{"formula": "Rb2SeCl4 (213)", "sg": "I4/mmm", "xc": "r²SCAN", "E_surf [J m-2]": 0.1}
{"formula": "Tm2NpO6", "sg": "P4_2/mnm", "xc": "r²SCAN", "calculated density [g cm⁻³]": 8.81, "energy relative to competing phases [meV atom⁻¹]": -9}